Simulation summary

Si(100)-(2×1), with one Br on each dimer atom, one impact of a neutral 25 eV Cl atom, incident along the normal, on a line that passes 0.93 Å from Br 2.1 Å above the top and 0.70 Å from Si at the top, slab at 0 K / r²SCAN molecular dynamics (remark: not checked against measurements; one trajectory, not a mean) / kinetic energy of the Br ejected from the front 6.17 eV / exit angle of the Br ejected from the front (from the normal) 43 degrees